Simulation summary

Within HSE06, Hf1 Os4 Pt1 (space group F-43m) (remark: without LO-TO splitting) is found to have a highest zone-center phonon frequency of 242 cm-1.

Within PET-OMat-S (machine-learned potential), Co1 Mn3 (space group Pm-3m) is found to have a longitudinal speed of sound in a polycrystal of 5.833 km/s, a transverse speed of sound in a polycrystal of 3.549 km/s and an elastic Debye temperature of 522.5 K.